First-principles data

We ran rev-vdW-DF2 on an adlayer of NO on Si-terminated Mo3Si(110) (1.35 nm² cell) (remark: at best metastable in rev-vdW-DF2; a forced packing, past saturation; lies above a mixture of thinner and denser layers in rev-vdW-DF2; a structure isn't fully relaxed) and found that its work function (14.8 per nm²) is 5.98 eV and its mean Bader charge per adsorbate (14.8 per nm²) is -0.73 e.
We ran scalar-relativistic MP2 on an isolated system of one neutral titanium atom and one neutral rhenium atom (ΔE = E_pair − ΣE_atom, lowest electronic state identified) (remark: not checked against measurements) and found that its interaction energy (0.9 Å apart) is 210.5 eV.
When the reaction In(CH3)3(g) → In(CH3)2* + CH3* (dissociative adsorption) at the two atoms of one dimer (bare Si and bare Si) on silicon (001)-2x1 passivated with chlorine except at the sites involved (lateral cell size 2.36 nm²) is calculated with HSE06-D3(BJ)//r²SCAN+rVV10 (remark: its k-points omit Γ, so the gap may be too wide), the theoretical gap of the thin slab with its surface states (before the step) is 1.56 eV, the highest occupied level of the slab (before the step, relative to vacuum) is -6.31 eV, the lowest unoccupied level of the slab (before the step, relative to vacuum) is -4.75 eV and the theoretical gap of the thin slab with its surface states (with the products adsorbed) is 2.27 eV.
We ran RPBE ΔSCF on r²SCAN+rVV10 geometries on a surface Mo atom (bonded to O, H and 10 Mo, and to N of the adsorbate; 1.1 Å below the adsorbate-free surface's top heavy atom) beside the adsorbed product of the step N2H4 → NHNH2* + H* (N2H4 dissociates at a bond to H) on Mo(110), with half a layer of O in threefold hollows (2×1) (coverage 0.89 per nm²) (remark: the product may have lower forms) and found that its core-level Mo 3d5/2 binding energy (from the Fermi level, calibrated to one measured line) is 228.19 eV and its core-level Mo 3d5/2 binding-energy shift (relative to the substrate's own line) is 0.29 eV.
When a Ru atom (in O2Ru; bonded to 2 O, and to 2 Ru of the surface) of reacted RuO4 (split into O2Ru (on Ru) and 2 × O (on Ru)) on pristine Ru(0001) (surface concentration Γ = 0.99 nm⁻²) is calculated with RPBE ΔSCF on r²SCAN+rVV10 geometries (remark: its lab check passed, but had no case like this; other products may be lower; less sure for a transition metal in a compound), the core-level Ru 3d5/2 binding energy (from the Fermi level, calibrated to one measured line) is 280.96 eV and the core-level Ru 3d5/2 binding-energy shift (relative to the substrate's own line) is 0.97 eV.
We ran RPBE ΔSCF on r²SCAN+rVV10 geometries on a surface Rh atom (bonded to H and 9 Rh, and to C of the adsorbate; level with the adsorbate-free surface's top heavy atom; one of 2 alike) beside reacted SiMe3(NHSiMe3) (split into C4H13NSi2 (on Rh) and 2 × CH3 (on Rh)) on pristine Rh(111) (surface concentration Γ = 1.01 nm⁻²) (remark: its lab check passed, but had no case like this; other products may be lower) and found that its core-level Rh 3d5/2 binding energy (from the Fermi level, calibrated to one measured line) is 307.10 eV and its core-level Rh 3d5/2 binding-energy shift (relative to the substrate's own line) is -0.12 eV.
When the product complex of the gas-phase reaction MoO2Br2 + Si(OSiH3)3 → MoOBr2 + Si(O)(OSiH3)3 (doublet; second reactant: a molecular model of an E′ centre, which is a threefold Si with an unpaired electron; surface modeled: silica) is calculated with PW6B95-D3(BJ)//ωB97X-D3(BJ) (remark: not checked against measurements), the enthalpy at 298 K relative to the separated reactants is -332.0 kJ/mol.
We ran transition-state theory on rev-vdW-DF2//r²SCAN+rVV10 on the reaction O-H* + HfI4 → O-HfI3* + HI at a full inhibitor layer of trimethoxy(propyl)silane (bound by Si(nPr)(OMe)3 + H* → SiC5H13O2* + CH4O; 2.5 per nm²), less one molecule per cell, on amorphous HfO2 with 6.7 OH per nm² (1.19 nm² cell, gas at 10 Pa) (remark: not checked against measurements; from a constrained structure, not a true saddle; one patch of a glass that a learned potential made; the constraint may raise the top; the true top may be higher; with estimated vibrations) and found that its log10 of the net rate per site in s⁻¹, ignoring competing reactions (150 °C) is -0.1, its log10 of the net rate per site in s⁻¹, ignoring competing reactions (250 °C) is -0.4 and its log10 of the net rate per site in s⁻¹, ignoring competing reactions (350 °C) is -0.7.